Simulation summary

Compound & Symmetry & System & Functional & Remark & Result \\
\hline
H3O⁺-mediated Ga–N bond hydrolysis in GaF2(H2O)–NHGa(OH)2(H2O) (GaN cluster model) in aqueous solution & - & 1 M etchant, +3 explicit H2O, hydrolytic cleavage & ωB97M-V/SMD//B3LYP-D4 & this method missed its lab check; includes the metal's uptake of water; the metal may hold too few waters; forms with a further bridge, which can be much lower, were left out & Gibbs energy of the reactant complex relative to the separated reactants (25 °C) -30.9 kJ/mol; Gibbs energy of the transition state relative to the separated reactants (Ga-N breaks and H transfer, 25 °C) 48.9 kJ/mol; Gibbs energy of the product complex relative to the separated reactants (25 °C) -52.1 kJ/mol \\
gaseous TiCl4 & - & name: titanium tetrachloride & G0W0@ωB97X-D3(BJ)//ωB97X-D3(BJ) & not checked against measurements & binding energy of occupied level 1 (counted from the highest, with levels of like energy grouped) 12.0 eV; binding energy of occupied level 2 (counted from the highest, with levels of like energy grouped) 13.0 eV; binding energy of occupied level 3 (counted from the highest, with levels of like energy grouped) 13.3 eV; binding energy of occupied level 4 (counted from the highest, with levels of like energy grouped) 13.7 eV; binding energy of occupied level 5 (counted from the highest, with levels of like energy grouped) 14.1 eV; binding energy of occupied level 6 (counted from the highest, with levels of like energy grouped) 25.1 eV \\
α-cristobalite SiO2(101) slab bearing 4.9 single silanols (≡Si-OH) per square nanometer of surface & - & band of the symmetric Mo-Cl stretch of Cl bonded to Mo (one mode per cell) at the reacting site before the step O-MoCl4* + SiH4 → O-MoHCl3* + SiH3Cl (earlier: MoCl5 binds at O-H and loses Cl as HCl), slab model with a cell area of 1.6 nm² & r2SCAN+rVV10 & not checked against measurements & infrared intensity (per cell, field normal to the surface) 19 km/mol \\
IGZO (InGaZnO4) & P2/m, #10 & W–F complex (W_In–F_i), +1 charge state, spin state 1/2, on the indium site having 6 bonds to oxygen averaging 2.19 Å, symmetry close to Cs, gallium and zinc arranged in rows & HSE06 & sensitive to the k-mesh & net spin on all the F atoms 0.00 electrons; net spin on all the Ga atoms 0.00 electrons; net spin on all the In atoms 0.04 electrons; net spin on all the O atoms 0.18 electrons; net spin on all the W atoms 0.77 electrons; net spin on all the Zn atoms 0.00 electrons \\
dinickel silicide (Ni2Si) & Pnma, #62 & Co on the Si site (CoSi) & r2SCAN & not checked against measurements & solution energy (against bulk Co and bulk Si) 1.70 eV \\
3C-gallium phosphide & - & Mg–Zn complex (MgGa–ZnGa), charge -1, spin 1/2, about Cs symmetry, nucleus: P with 3 Ga at 2.33 to 2.35 Å and 1 Mg at 2.48 Å, 4.05 Å from the atom with the most spin & HSE06 & probably depends on the cell's size & net spin on the atom (in its Voronoi cell) 0.052 electrons; net s spin on the atom (in its PAW sphere) 0.002 electrons; net p spin on the atom (in its PAW sphere) 0.033 electrons \\
β-Si3N4(0001) surface with 6.0 Cl atoms and 6.0 NH groups per nm² & - & etch step (*N)2(*NH)SiCl + HF(g) → (*N)2SiClF + *NH2 (HF breaking the Si-N back bond (to *NH)), lateral cell size: 1.50 nm² & r2SCAN+rVV10 & not checked against measurements & adsorption energy before reaction (negative if bound) -0.17 eV \\
Ag_i in amorphous HfSiO4 & - & net charge +1, mean of the cells & r2SCAN & a learned potential made the glass & Bader charge of Ag (at the transition state of migration) 0.65 e; net spin moment (at the transition state of migration) 0.0 μB; distance from Ag to its nearest atom (at the transition state of migration) 2.13 Å; strain energy of the glass (at the transition state of migration) 0.81 eV \\
bare (110) face of W & - & one impact of a neutral 75 eV Ar atom, normal impact on a slab at 0 K, aimed 0.1 Å away from the topmost W, with a top W atom 0.10 Å off the incident axis and another W, 2.1 Å deep, 1.48 Å off it, taken when the force acting on the projectile is strongest & r2SCAN & not checked against measurements; one trajectory, not a mean & potential energy (relative to the slab at rest and the projectile far away) 62.87 eV \\
the reactant complex of the gas-phase protolysis Ti(CH3)Cl3 + (CH3)2NNH2 → Ti(CH3N(CH3)NH)Cl3 + CH4 & - & singlet & ωB97X-D3(BJ) & - & H-C distance (bond that the reaction forms) 3.38 Å; H-C Mayer bond order (bond that the reaction forms) 0.00 \\
Ir_i in amorphous Zn2SiO4 & - & most stable site in each amorphous cell, cell-averaged & DD-PBE0 on r2SCAN geometries & not checked against measurements; a learned potential made the glass & transition level above valence band (+3/+2) 2.58 eV; transition level above valence band (+2/+1) 3.22 eV; transition level above valence band (+1/-1) 4.37 eV \\
Pr-doped polar orthorhombic Hf0.5Zr0.5O2 (Pca2₁) with Pr on 18.8% of cation sites and charge-compensating vacancies on 4.69% of O sites & - & zero stress, one Hf13Zr13Pr6O61 special quasirandom structure (SQS) & r2SCAN+rVV10 & the polar phase is strongly distorted & volume per cation site 35.14 Å³; mean polar displacement of the anions from their fluorite sites 0.164 Å \\
OH-covered monoclinic HfO2(-111) (2.3 terminal OH nm⁻², 2.3 bridging OH nm⁻²) & - & band of the O-H stretch of hydrogen-bonded OH bonded to two Hf (2 modes per cell) at the reacting site before the step O-H* + Si(nPr)Cl3 → O-Si(nPr)Cl2* + HCl, slab model with a cell area of 1.3 nm² & PBEsol & not checked against measurements; rough, from few k-points & infrared intensity (per cell, summed over both in-plane directions) 5000 km/mol \\
InAs & F-43m & in shear on (001) along [100], other stresses relaxed & r2SCAN & on a coarse k-mesh that may miss the band edges & band gap (at r2SCAN's highest stress) 0.00 eV \\
one Ir atom filling a single W vacancy 1.2 Å beneath the Si-terminated (112) facet of tetragonal-phase WSi2 & - & - & r2SCAN+rVV10 on rescaled rev-vdW-DF2 geometries & the same calculation in rev-vdW-DF2 missed its lab check on pure metals & substitution energy (Ir taken from solid Ir, W returned to solid W) -0.60 eV; segregation energy (from the like site 5.1 Å deep, negative if this site is favored) -0.70 eV \\
amorphous Ga-Zn-O with Ga:Zn = 5:1 & - & Zn atom (neighbours O at 1.96, 1.98, 2.01 and 2.03 Å; nearest metal Zn at 3.06 Å; 2.44 Å from the defect) at interstitial H (charge 0; as unbonded H; nearest metals Zn at 2.4 Å, Ga at 2.6 Å, Ga at 2.7 Å, Ga at 2.7 Å and Ga at 2.8 Å) & r2SCAN & a learned potential made the glass; this form is never the stable one in HSE06 & net s spin on the atom (in its PAW sphere) -0.003 electrons; net p spin on the atom (in its PAW sphere) -0.003 electrons; net d spin on the atom (in its PAW sphere) 0.002 electrons \\
bare MgO(100) surface & - & surface O atom (bonded to 4 Mg, and to Al of the adsorbate; 0.3 Å above the adsorbate-free surface's top heavy atom) beside the adsorbed product of the step AlMe3 → AlMe2* + Me*, areal coverage of 0.71 per square nanometer & HSE06 ΔSCF on r2SCAN+rVV10 geometries & its lab check passed, but had no case like this; the product may have lower forms & core-level O 1s binding energy (from the vacuum level of the adsorbate-free surface, calibrated to one measured line) 534.29 eV; core-level O 1s binding-energy shift (relative to the substrate's own line) 0.60 eV \\
HfZrO4 & Pc & C on O's site next to Sc on Hf's site, polar orthorhombic phase, Hf and Zr in alternate (001) planes, charge 0, spin 1/2, on the O site with 2 Hf and 1 Zr at a mean 2.11 Å, about C1 symmetry, nucleus: O with 2 Hf at 2.10 to 2.22 Å and 2 Zr at 2.12 to 2.34 Å, 4.64 Å from the atom with the most spin & HSE06 & this charge is never the stable one & principal ¹⁷O hyperfine value (smallest in size) -4.89 MHz; principal ¹⁷O hyperfine value (middle in size) -4.91 MHz; principal ¹⁷O hyperfine value (largest in size) -9.00 MHz; core-polarization part of the isotropic ¹⁷O hyperfine coupling 1.00 MHz \\
InP (F-43m) with Ga replacing 1.56% of the In atoms (3.1×10²⁰ cm⁻³) & - & host at its undoped r2SCAN+rVV10 lattice constants, with regularly spaced neutral dopants & r2SCAN & not checked against measurements & mean linear lattice strain if the cell were freed -0.116 %; linear lattice strain per dopant density -3.78 Å³; calculated change in the band gap from the dopants' lattice strain alone 0.020 eV \\
4H-SiC(0001), with one H on each top Si atom & - & reaction Si-H* + ZnEt2 → Si-ZnEt* + C2H6 (ligand exchange on a hydrogen-ended surface), 0.98 nm² cell & transition-state theory on HSE06-D3(BJ)//r2SCAN+rVV10 with a ωB97M-V cluster correction & not checked against measurements; on the hexagonally stacked one of this polytype's two terraces & log10 of the rate constant of crossing the barrier in s⁻¹ (from the adsorbed state, 300 °C) -4.4; log10 of the rate constant of crossing the barrier in s⁻¹ (from the adsorbed state, 400 °C) -1.9 \\
bare CoSi2(111), ending in a Si-Co-Si trilayer & - & ordered monolayer of the carboxylic acid C11H5F17O2 (R-COOH → RCOO* + ½ H2, R = 1H,1H,2H,2H-perfluorodecyl) & rev-vdW-DF2 & not checked against measurements; a small difference, which magnifies errors & reaction energy per added molecule (on going from 2.34 to 2.73 per nm², negative if favourable) -1.2 eV; reaction energy per added molecule (on going from 2.73 to 3.28 per nm², negative if favourable) -2.5 eV \\
gas-phase dissociative electron attachment e⁻ + PGMEA → CH3OCH2C(CH3)OC(O)CH3⁻ (as loosely held pieces) + H & - & parent molecule: 1-methoxy-2-propyl acetate & CCSD(T)//ωB97X-D3(BJ) & not checked against measurements & thermochemical threshold energy at 0 K 2.84 eV \\
α-Al2O3 & R-3c & interstitial Al, net spin 1 μB at charge 0 and 0 μB at charge -1, in a metastable form at charge 0 & DD-r2SCAN & such values missed their lab check & vertical emission energy if radiative (electron capture at charge 0) 0.13 eV; vertical photoionization energy (electron release from charge -1) 3.27 eV; vertical emission energy if radiative (hole capture at charge -1) 6.88 eV; vertical photoionization energy (hole release from charge 0) 10.02 eV \\
Ga/La co-substituted AlN in the layered hexagonal phase, kept flat, with cation-site fractions of 4.17% and 4.17%, respectively & - & zero stress, one Al44Ga2La2N48 special quasirandom structure (SQS) & PBEsol & not checked against measurements & lattice constant a 3.343 Å; lattice constant c 4.254 Å \\
amorphous In-Ga-Zn-O (In:Ga:Zn = 5:1:3) & - & O atom (bonded to 2 In, 1 Ga and 1 Zn; 3.11 Å from the defect) at an O vacancy (charge +2; the missing O was bonded to 2 In and 1 Ga; nearest metals In at 1.4 Å, In at 2.5 Å, Zn at 2.9 Å, Ga at 3.0 Å and Zn at 3.3 Å) & HSE06 on r2SCAN geometries & such values missed their lab check; a learned potential made the glass; includes a lasting rearrangement of the glass; the sign means little, as η is near 1 & quadrupole coupling C_Q of ¹⁷O -3.78 MHz \\
the reaction Hf(NH2)Cp2Cl* → HfCp2Cl* + NH2* on Hf/N-terminated HfN(100) & - & - & harmonic transition-state theory on rev-vdW-DF2 & this method missed its lab check on barriers & log10 of the forward rate constant in s⁻¹ (200 °C) 4.5; log10 of the forward rate constant in s⁻¹ (300 °C) 5.9; log10 of the forward rate constant in s⁻¹ (400 °C) 6.9; log10 of the backward rate constant in s⁻¹ (300 °C, per site at unit coverages) 9.6 \\
otherwise clean GaN(10-10) with one Si atom in the nearest like top site that isn't bonded to the site & - & reaction NH3(g) + CH3* → NH2* + CH4(g) (exchange with a surface group; the molecule's H atom bonds to the surface group's C atom, and the rest of the molecule stays on the surface) at a surface Ga atom, with an H-terminated N neighbour, 1.32 nm² supercell & HSE06-D3(BJ)//r2SCAN+rVV10 & not checked against measurements & adsorption energy before reaction (negative if bound) -1.96 eV; reaction energy (from the separated reactants to the separated products) -0.98 eV; reaction energy (from the separated reactants to the adsorbed products, before desorption) -1.31 eV; desorption energy of the gaseous product 0.33 eV \\
HCOOH* → COOH* + H* step on ruthenium(0001) carrying 1.9 preadsorbed 1,3-cyclohexadiene (chd) molecules per nm² & - & 1.59 nm² cell, chd: 1,3-cyclohexadiene & rev-vdW-DF2 & this method missed its lab check on clean surfaces' barriers & activation barrier from the adsorbed reactant 0.26 eV; reverse activation barrier from the separately adsorbed products 1.01 eV \\
the gas-phase dissociative electron attachment e⁻ + SbCl3(NMe3) → SbCl2(NMe3)⁻ + Cl & - & - & CCSD(T)//ωB97X-D3(BJ) & not checked against measurements & thermochemical threshold energy at 0 K 1.82 eV \\
the gas-phase abstraction Ru(dmbd)(CO)3 + F → Ru(CH3C(CH2)C(CH2)CH2)(CO)3 + HF & - & dmbd: 2,3-dimethylbutadiene & ωB97X-D3(BJ) & - & reaction entropy at 298 K and 1 bar 22.0 J/(mol K); zero-point contribution to the reaction enthalpy -11.9 kJ/mol \\
Er-doped polar orthorhombic Hf0.5Zr0.5O2 (Pca2₁) with Er on 6.25% of cation sites and charge-compensating vacancies on 1.56% of O sites & - & epitaxial constraint: polar phase (111), biaxial strain 0%, orientation of lowest energy for this phase, 1 SQS, Hf15Zr15Er2O63 & LDA & not checked against measurements & energy relative to the polar Pca21 film 0.0 meV per formula unit \\
GaN(10-10) with NH2 and H coadsorbed one per site on all first-layer Ga and N atoms respectively & - & band of the antisymmetric deformation of CH3 bonded to Si (6 modes per cell) at the reacting site after the step N-H* + SiMe3(NMe2) → N-SiMe3* + HNMe2, slab model with a cell area of 1.0 nm² & PBEsol & not checked against measurements; another conformer than in r2SCAN+rVV10; the product may have lower forms; rough, from few k-points & infrared intensity (per cell, summed over both in-plane directions) 18 km/mol \\